Computed values

| Compound | Symmetry | Method | Remark | Density of states within about 0.4 eV of the Fermi level [states/eV per atom] |
|---|---|---|---|---|
| La2Ni8AlGa | No. 187 | DFT-PBEsol | - | 0.679 |
| TaNb3S4Se4 | P3m1 | DFT (LDA) | doubtful | 0.675 |